First-principles data

Calculations on substitutional As paired with substitutional Ga in germanium with HSE06 yield a binding energy (positive if they attract) (Fermi level at the valence band's top) of 0.53 eV, a binding energy (positive if they attract) (Fermi level at mid-gap) of 0.53 eV, a binding energy (positive if they attract) (Fermi level at the conduction band's bottom) of 0.53 eV and a binding energy (positive if they attract) (between neutral defects) of 1.28 eV.